DFT results

| formula | space group | theory | result |
|---|---|---|---|
| La₂Cu₂O₅ | Pbam | r²SCAN | ⟨V_Bader⟩(La) 17.4 Å^3; ⟨V_Bader⟩(Cu) 9.5 Å^3; ⟨V_Bader⟩(O) 11.6 Å^3 |
| LaGaSnGe | Pmmm | r²SCAN | bulk modulus K 65 GPa |